DFT results

formula  symmetry  case  method  remark  result
Y₂TaPt₄Ge₃  C222  Fe substitutional on Pt (site 3 of 3), 1/12 substitution  PET-OMat-S (machine-learned potential)  -  substitutional energy 1.12 eV
tetragonal SrHfO3  I4/mcm  V substituting for Sr, 1 in 8  r²SCAN  -  lattice parameter a 5.717 Å; lattice parameter c 8.207 Å; lattice volume change on a per-atom basis -1.926 %
In₃B₃P₅As  P3m1  Cd substitutional on In (site 2 of 3), 1/9 substitution  DFT-LDA  -  density of electronic states g(E) within roughly 0.4 eV on either side of the Fermi level 0.143 states/eV per atom
Sc₃Au₂AlZn₃  Cm  -  r²SCAN+SOC  -  density of electronic states g(E) within roughly 0.4 eV on either side of the Fermi level 0.511 states/eV per atom
NbAlC  P4/nmm  neutral Al vacancy, 48-atom cell  vdW-DF3-opt2  -  density of electronic states g(E) within roughly 0.4 eV on either side of the Fermi level 0.449 states/eV per atom
LiBa₄Ta₃O₁₂  Im-3m  neutral missing Ta atom, 40 atoms per supercell, pure elements as reference  DFT-LDA  doubtful: it includes the strain energy of another functional's geometry  defect formation energy 17.46 eV
ordered LaGa₀.₇₅Al₀.₂₅  Pmm2  -  vdW-DF-cx  -  density of electronic states g(E) within roughly 0.4 eV on either side of the Fermi level 1.118 states/eV per atom
Ag3AuSe2  R32  Pb substituting for Ag, 1 in 12  GGA-PBEsol  -  substitutional energy 0.26 eV
FeTi₂O₅  Cmcm  (001) facet, film thickness 10.0 Å  PET-OMat-S (machine-learned potential)  -  surface formation energy 0.97 J m-2
LaRuNAs  P4/nmm  -  r²SCAN  -  density of electronic states g(E) within roughly 0.4 eV on either side of the Fermi level 0.388 states/eV per atom
CoPd₂Al₃  P4/mmm  -  GGA-PBEsol  -  polycrystalline shear wave velocity 3.125 km s⁻¹; Debye temperature from elastic constants 441.2 K
Cu₂SnS₃  Imm2  (010) facet, film thickness 5.7 Å  HSEsol  -  calculated min. direct gap 1.468 eV
Sc2Pt8As  P4/mmm  neutral Pt vacancy (site 3 of 3), 33-atom cell, from the pure elements  r²SCAN  -  defect formation energy 1.20 eV
Hf₄CuZn₃  P4/mmm  (110) facet, film thickness 4.6 Å  BEEF-vdW  -  calculated electronic band gap 0.00 eV
Hg2ZnS3  Cmc21  (010) surface, 7.0 Å film  r²SCAN+D3(BJ)+SOC  -  ionization potential 5.87 eV
VFePtPd  I-4m2  (100) facet, film thickness 7.5 Å  vdW-DF2  doubtful  magnetic moment per atom 0.82 μB per atom
Ca₃Pt₇Zn₂  C2/m  Al substitutional on Zn, 1/6 substitution  GGA-PBEsol  -  density of electronic states g(E) within roughly 0.4 eV on either side of the Fermi level 0.498 states/eV per atom
Co₈Mn₃AlGa₄  Pm-3m  -  r²SCAN  -  magnetic moment per atom 0.93 μB per atom
TiAl3-type TaPd₃  -  Zn substitutional on Pd (site 1 of 2), 1/27 substitution  r²SCAN  -  substitutional energy 0.35 eV
Ti₃Rh₆Fe₂Co  C2/m  -  GGA-PBEsol  -  cell volume per atom 13.1 Å³/atom
RbC₂O₂  P-1  Si substitutional on C, 1/12 substitution  GGA-PBEsol  doubtful: it relaxed to a cell whose proportions differ from the given one's by over 8%  substitutional energy 0.07 eV
ordered SnAs₀.₈P₀.₂  I4/mmm  (110) facet, film thickness 11.3 Å  HSE  -  density of electronic states g(E) within roughly 0.2 eV on either side of the Fermi level 0.327 states/eV per atom
MgNbCo₂  -  (110)-oriented film, thickness ~9 Å, Ir replacing the outermost Co atoms  r²SCAN  -  calculated electronic band gap 0.00 eV
ZrTi₃Ni₄In₂Sb₂  C2  -  HSEsol  doubtful: it includes the strain energy of another functional's geometry  excess enthalpy over a mechanical mixture of I-42d Ti₂Ni₂InSb and I-42d Zr₂Ni₂InSb 14.62 meV per atom
ordered Ge₀.₂₅Si₀.₇₅  Pmmn  (001) facet, 10.9 Å layer with hydrogen surface passivation  r²SCAN  doubtful: the cell's symmetry or starting geometry may have kept it from a lower structure  excess energy per unit surface area vs. the bulk and free H₂ molecules 0.612 J m-2
Ti₂Ru₃RhAl₂  Pmm2  Fe substitutional on Ru (next to 2 Al, 2 Rh, 4 Ru and 6 Ti), 1/12 substitution  r²SCAN  -  density of electronic states g(E) within roughly 0.4 eV on either side of the Fermi level 0.346 states/eV per atom
AsSeCl  C2/m  sheet, 3 layers  rVV10  -  EA 5.04 eV
SnC₅Si₂  I-4  -  OFR2  -  heat of formation 0.45 eV atom⁻¹
Ti₃Cr₃CN₅  P3m1  neutral missing N atom (site 4 of 5), 48-atom simulation cell  r²SCAN+rVV10  not the ground state  density of electronic states g(E) within roughly 0.4 eV on either side of the Fermi level 0.367 states/eV per atom; spin polarization around the Fermi energy 28.68 %; total spin moment per cell 32.67 μB; largest single-site spin moment (m_max) 2.586 μB
Zn2TeSe  Pmc21  -  GGA-PBEsol  -  cell volume per atom 25.1 Å³/atom
InSiS₃  P-31m  Al substitutional on Si, 1/6 substitution  TM  doubtful: it includes the strain energy of another functional's geometry  substitutional energy 0.60 eV
In₄Sn₅  I4/mmm  -  HSE  doubtful  density of electronic states g(E) within roughly 0.4 eV on either side of the Fermi level 0.413 states/eV per atom